Calculated properties

Cs4I3F (Pm-3m, no. 221); HSE; theoretical band gap: 5.06 eV